Calculated properties

r2SCAN-D4//ωB97X-D3(BJ) predicts that the gas-phase insertion pathway from Ga(CH3)3 + GeH2 to Ga(GeH2CH3)(CH3)2 has a molar reaction enthalpy Δ_rH at T = 298 K of -202.0 kJ/mol.

ωB97M-V//ωB97X-D3(BJ) gives the homogeneous gas reaction in which NiCl2 and Zn(C2H5)2 swap ligands to yield Ni(C2H5)Cl and Zn(C2H5)Cl (remark: not checked against measurements) a molar reaction enthalpy Δ_rH at T = 298 K of -14.9 kJ/mol, a reaction Gibbs energy Δ_rG at 100 °C and 1 bar of -12.5 kJ/mol, a reaction Gibbs energy Δ_rG at 200 °C and 1 bar of -12.6 kJ/mol, a reaction Gibbs energy Δ_rG at 300 °C and 1 bar of -12.7 kJ/mol and a reaction Gibbs energy Δ_rG at 400 °C and 1 bar of -12.9 kJ/mol.

PW6B95-D3(BJ)//ωB97X-D3(BJ) gives the gas-phase protolysis GeCl3F + HF → GeCl2F2 + HCl a molar reaction enthalpy Δ_rH at T = 298 K of 5.4 kJ/mol.

ωB97M-V//ωB97X-D3(BJ) predicts that H2O oxidative addition at Rh(Me-amd)(CO)2 forming RhH(Me-amd)(OH)(CO)2 in the gas phase (Me-amd: N,N'-dimethylacetamidinate) (remark: this method missed its lab check on transition metals' reaction enthalpies; a species has a lower, rearranged form) has a molar reaction enthalpy Δ_rH at T = 298 K of 89.6 kJ/mol, a reaction Gibbs energy Δ_rG at 100 °C and 1 bar of 146.9 kJ/mol, a reaction Gibbs energy Δ_rG at 200 °C and 1 bar of 162.1 kJ/mol, a reaction Gibbs energy Δ_rG at 300 °C and 1 bar of 177.0 kJ/mol and a reaction Gibbs energy Δ_rG at 400 °C and 1 bar of 191.7 kJ/mol.

r2SCAN-D4//ωB97X-D3(BJ) gives the gas-phase addition of H2S to RuOF4 to form Ru(OH)(SH)F4 (remark: not checked against measurements; spin-contaminated) a molar reaction enthalpy Δ_rH at T = 298 K of -52.6 kJ/mol.

PBE0-D3(BJ)//ωB97X-D3(BJ) (ωB97X-V for some structures) gives the gas-phase reaction Ru(C6H6) + Si(OH)(NH2)3 → RuH(OSi(NH2)3)(C6H6) (second reactant: a molecular model of a silanol on nitride; surface modeled: silicon nitride) (remark: not checked against measurements; the new group bends back onto the metal, which a surface may not allow) a molar reaction enthalpy Δ_rH at T = 298 K of -217.7 kJ/mol.

CCSD(T)//ωB97X-D3(BJ) predicts that the homogeneous gas reaction in which MoBr4 and SiH2I2 swap ligands to yield MoBr3I and SiH2BrI (remark: not checked against measurements) has a molar reaction enthalpy Δ_rH at T = 298 K of -14.1 kJ/mol.

r2SCAN-D4//ωB97X-D3(BJ) predicts that the gas-phase ligand exchange SiH2I2 + Si(CH3)3(N(CH3)2) → SiHI2N(CH3)2 + SiH(CH3)3 (remark: not checked against measurements) has a molar reaction enthalpy Δ_rH at T = 298 K of -16.7 kJ/mol.

PBE0-D3(BJ)//ωB97X-D3(BJ) gives the homogeneous gas reaction in which TaH2I3 and SiH4 swap ligands to yield TaH3I2 and SiH3I (remark: not checked against measurements) a molar reaction enthalpy Δ_rH at T = 298 K of 80.3 kJ/mol.

ωB97M-V//ωB97X-D3(BJ) gives the gas-phase oxidative addition Ru(Me-amd)2(CO) + SiH2Cl2 → Ru(Me-amd)2(SiH2Cl)Cl(CO) (Me-amd: N,N'-dimethylacetamidinate) (remark: this method missed its lab check on transition metals' reaction enthalpies; a species has a lower, rearranged form; the bond is only partly broken in the product) a molar reaction enthalpy Δ_rH at T = 298 K of -46.4 kJ/mol, a reaction Gibbs energy Δ_rG at 100 °C and 1 bar of 31.1 kJ/mol, a reaction Gibbs energy Δ_rG at 200 °C and 1 bar of 50.7 kJ/mol, a reaction Gibbs energy Δ_rG at 300 °C and 1 bar of 70.0 kJ/mol and a reaction Gibbs energy Δ_rG at 400 °C and 1 bar of 88.9 kJ/mol.

ωB97M-V//ωB97X-D3(BJ) gives the gas-phase oxidative addition of SiH4 to Cu(acac) to form CuH(SiH3)(acac) (acac: acetylacetonate) (remark: this method missed its lab check on transition metals' reaction enthalpies; a species has a lower, rearranged form; a species is a high-lying triplet, not what would really form) a molar reaction enthalpy Δ_rH at T = 298 K of 205.5 kJ/mol, a reaction Gibbs energy Δ_rG at 100 °C and 1 bar of 243.4 kJ/mol, a reaction Gibbs energy Δ_rG at 200 °C and 1 bar of 254.1 kJ/mol, a reaction Gibbs energy Δ_rG at 300 °C and 1 bar of 264.6 kJ/mol and a reaction Gibbs energy Δ_rG at 400 °C and 1 bar of 274.9 kJ/mol.

ωB97M-V//ωB97X-D3(BJ) predicts that the protonolysis reaction W(CH3O)F5(g) + CH3OH(g) → W(CH3O)2F4(g) + HF(g) (remark: this method missed its lab check on transition metals' reaction enthalpies) has a molar reaction enthalpy Δ_rH at T = 298 K of -4.7 kJ/mol, a reaction Gibbs energy Δ_rG at 100 °C and 1 bar of 8.7 kJ/mol, a reaction Gibbs energy Δ_rG at 200 °C and 1 bar of 12.2 kJ/mol, a reaction Gibbs energy Δ_rG at 300 °C and 1 bar of 15.5 kJ/mol and a reaction Gibbs energy Δ_rG at 400 °C and 1 bar of 18.8 kJ/mol.

r2SCAN-D4//ωB97X-D3(BJ) gives the protonolysis reaction VOCl3(g) + CH3OH(g) → VO(CH3O)Cl2(g) + HCl(g) (remark: the same calculation in ωB97M-V missed its lab check on transition metals' reaction enthalpies) a molar reaction enthalpy Δ_rH at T = 298 K of -25.5 kJ/mol.

r2SCAN-D4//ωB97X-D3(BJ) gives the homogeneous gas reaction in which MoH(O)2I and SiH4 swap ligands to yield MoH2(O)2 and SiH3I (remark: not checked against measurements) a molar reaction enthalpy Δ_rH at T = 298 K of 80.7 kJ/mol.

PW6B95-D3(BJ)//ωB97X-D3(BJ) predicts that the gas-phase MeCp protonolysis Rh(MeCp)(1,3-cyclohexadiene) + CH3SH → Rh(CH3S)(1,3-cyclohexadiene) + MeCpH (MeCpH: 1-methylcyclopentadiene, chd: 1,3-cyclohexadiene) (remark: the same calculation in ωB97M-V missed its lab check on transition metals' reaction enthalpies) has a molar reaction enthalpy Δ_rH at T = 298 K of 121.2 kJ/mol.

PW6B95-D3(BJ)//ωB97X-D3(BJ) gives the homogeneous gas reaction in which Ti(CH3)Cl3 and SiH(CH3)3 swap ligands to yield TiHCl3 and Si(CH3)4 (remark: not checked against measurements) a molar reaction enthalpy Δ_rH at T = 298 K of 17.4 kJ/mol.

r2SCAN-D4//ωB97X-D3(BJ) predicts that the reaction WO2Cl2 + (CH3)2NNH2 → WO2(CH3N(CH3)NH)Cl + HCl in the gas phase (remark: the same calculation in ωB97M-V missed its lab check on transition metals' reaction enthalpies) has a molar reaction enthalpy Δ_rH at T = 298 K of -0.5 kJ/mol.

PW6B95-D3(BJ)//ωB97X-D3(BJ) predicts that the protonolysis reaction SiHCl3(g) + CH3SH(g) → SiCl3SCH3(g) + H2(g) has a molar reaction enthalpy Δ_rH at T = 298 K of -53.2 kJ/mol.

PBE0-D3(BJ)//ωB97X-D3(BJ) predicts that the gas-phase oxidative addition NbCp(CO)3 + HI → NbHCpI(CO)3 (remark: the same calculation in ωB97M-V missed its lab check on transition metals' reaction enthalpies) has a molar reaction enthalpy Δ_rH at T = 298 K of -189.2 kJ/mol.

PBE0-D3(BJ)//ωB97X-D3(BJ) gives the gas-phase ligand exchange Pt(CH2CHCH2)2 + SiCl(CH3)3 → Pt(CH2CHCH2)Cl + Si(CH2CHCH2)(CH3)3 (remark: not checked against measurements) a molar reaction enthalpy Δ_rH at T = 298 K of 88.6 kJ/mol.

PW6B95-D3(BJ)//ωB97X-D3(BJ) gives the gas-phase abstraction Ir(cod)Cp + CH3 → Ir(cyclo[CH2CH2CHCHCH2CHCHCH])Cp + CH4 (cod: 1,5-cyclooctadiene) (remark: the same calculation in ωB97M-V missed its lab check on transition metals' reaction enthalpies) a molar reaction enthalpy Δ_rH at T = 298 K of -64.0 kJ/mol.

CCSD(T)//ωB97X-D3(BJ) gives the homogeneous gas reaction in which NbI5 and Al(CH3)2Cl swap ligands to yield NbClI4 and Al(CH3)2I (remark: not checked against measurements) a molar reaction enthalpy Δ_rH at T = 298 K of 9.9 kJ/mol.

PW6B95-D3(BJ)//ωB97X-D3(BJ) gives the gas-phase abstraction Rh(EtCp)(cod) + CH3 → Rh(cyclo[CH2CH2CHCHCH2CHCHCH])(EtCp) + CH4 (cod: 1,5-cyclooctadiene) (remark: the same calculation in ωB97M-V missed its lab check on transition metals' reaction enthalpies) a molar reaction enthalpy Δ_rH at T = 298 K of -81.3 kJ/mol.

PW6B95-D3(BJ)//ωB97X-D3(BJ) predicts that the gas-phase ligand exchange via proton transfer ZrCl4 + (CH3)2NNH2 → Zr(CH3N(CH3)NH)Cl3 + HCl (remark: the same calculation in ωB97M-V missed its lab check on transition metals' reaction enthalpies) has a molar reaction enthalpy Δ_rH at T = 298 K of 8.9 kJ/mol.

CCSD(T)//ωB97X-D3(BJ) gives the homogeneous gas reaction in which TaHI4 and SiH4 swap ligands to yield TaH2I3 and SiH3I (remark: not checked against measurements) a molar reaction enthalpy Δ_rH at T = 298 K of 64.6 kJ/mol.

PBE0-D3(BJ)//ωB97X-D3(BJ) gives the gas-phase insertion pathway from RuCl4 + SiCl2 to Ru(SiCl3)Cl3 (remark: the same calculation in ωB97M-V missed its lab check on transition metals' reaction enthalpies; a ground state's spin is unsure) a molar reaction enthalpy Δ_rH at T = 298 K of -289.9 kJ/mol.

PBE0-D3(BJ)//ωB97X-D3(BJ) gives the protonolysis reaction SiH3N(CH3)2(g) + CH3CH2OH(g) → SiH3OCH2CH3(g) + HN(CH3)2(g) a molar reaction enthalpy Δ_rH at T = 298 K of -38.2 kJ/mol.

r2SCAN-D4//ωB97X-D3(BJ) gives the gas-phase reaction Hf(CH3)2Cp2 + SiH(NH2)3 → HfH(CH3)2Cp + Si(NH2)3(cyclo[CHCHCHCHCH]) (second reactant: a molecular model of a hydride on nitride; surface modeled: silicon nitride) (remark: not checked against measurements) a molar reaction enthalpy Δ_rH at T = 298 K of 171.3 kJ/mol.

PW6B95-D3(BJ)//ωB97X-D3(BJ) predicts that the gas-phase ligand exchange Ir(hfac)(CO)2 + SiH3N(CH3)2 → Ir(N(CH3)2)(CO)2 + SiH3OC(CF3)(CHC(CF3)(O)) (hfac: hexafluoroacetylacetonate) (remark: not checked against measurements) has a molar reaction enthalpy Δ_rH at T = 298 K of 117.8 kJ/mol.

ωB97M-V//ωB97X-D3(BJ) predicts that the gas-phase protolysis Si(CH3)(N(CH3)2)(OCH3)2 + CH3OH → Si(N(CH3)2)(OCH3)3 + CH4 has a molar reaction enthalpy Δ_rH at T = 298 K of -116.3 kJ/mol, a reaction Gibbs energy Δ_rG at 100 °C and 1 bar of -104.7 kJ/mol, a reaction Gibbs energy Δ_rG at 200 °C and 1 bar of -101.1 kJ/mol, a reaction Gibbs energy Δ_rG at 300 °C and 1 bar of -97.3 kJ/mol and a reaction Gibbs energy Δ_rG at 400 °C and 1 bar of -93.4 kJ/mol.

CCSD(T)//ωB97X-D3(BJ) gives the gas-phase ligand exchange RhH2Cl + BH3 → RhH3 + BH2Cl (remark: not checked against measurements) a molar reaction enthalpy Δ_rH at T = 298 K of -65.9 kJ/mol.

ωB97M-V//ωB97X-D3(BJ) gives the homogeneous gas reaction in which InHCl2 and BH3 swap ligands to yield InH2Cl and BH2Cl (remark: not checked against measurements) a molar reaction enthalpy Δ_rH at T = 298 K of 6.8 kJ/mol, a reaction Gibbs energy Δ_rG at 100 °C and 1 bar of 2.9 kJ/mol, a reaction Gibbs energy Δ_rG at 200 °C and 1 bar of 1.8 kJ/mol, a reaction Gibbs energy Δ_rG at 300 °C and 1 bar of 0.7 kJ/mol and a reaction Gibbs energy Δ_rG at 400 °C and 1 bar of -0.5 kJ/mol.